Calculated properties

Q: What does HISS give for an O vacancy in the near-interface region of SiO₂ on polar-face 4H-SiC (0.7 Å into the amorphous SiO2 from interface 2, the C face, (000-1), of 4H-SiC against SiO2, at a site bonded to 1 C + 1 Si) (remark: one site in one model; one charge is only metastable; the same calculation in HSE06 missed its lab check)?
A: The Fermi level above the 4H-SiC VBM at which charge states +1 and 0 have equal formation energy is -0.26 eV and the Fermi level above the 4H-SiC VBM at which charge states 0 and -1 have equal formation energy is 4.42 eV.